Calculated properties

At the r2SCAN+rVV10 level, C16H20N8O8Zn [P-1] shows a bulk over shear modulus of 2.41, a longitudinal sound speed of 4.16 km/s, a transverse sound speed of 2.15 km/s, a mean sound speed of 2.41 km/s, a Debye temperature of 341 K and a minimum lattice thermal conductivity of 1.1 W/(m K).